Simulation summary

HSE06 + spin-orbit coupling run on GaN/In0.375Al0.625N on In0.375Al0.625N(0001) finished: calculated first layer's gap = 2.85 eV, calculated second layer's gap = 2.85 eV
HSE06 + spin-orbit coupling run on InGaAs (In content 81.25%)–GaAsSb (Sb content 50%) heterointerface grown on In0.625Al0.375As(001) finished: calculated first layer's gap = 0.412 eV
HSE06 + spin-orbit coupling run on In0.25Al0.125Ga0.625N–GaN heterointerface grown on GaN(0001) finished: calculated first layer's gap = 2.45 eV